Ru(acac)(CO)2 adsorbed on Ru(10-15), acac: acetylacetonate / rev-vdW-DF2 (remark: some starts fell apart, so it may be short-lived) / longest intra-adsorbate Ru-C bond length 2.00 Å
Ru(tmm)(CO)3 adsorbed on Ru/Si-terminated CsCl-type RuSi(110) precovered with 2.4 tmm per nm², 1.7 nm² cell, tmm: trimethylenemethane / rev-vdW-DF2 / longest intra-adsorbate Ru-C bond length 2.26 Å / longest C–C bond in the adsorbed species 1.44 Å / C-O bond length of the adsorbed species 1.15 Å